When the gas-phase oxidative addition of NH$_{3}$ to Co(CH$_{2}$CHCH$_{2}$)(CO)$_{2}$ to form CoH(CH$_{2}$CHCH$_{2}$)(NH$_{2}$)(CO)$_{2}$ is calculated with ωB97X-D3(BJ) (remark: a species has a lower, rearranged form; the path may end in a higher isomer of the product), the N–H distance in the product (broken bond) is 3.48 Å.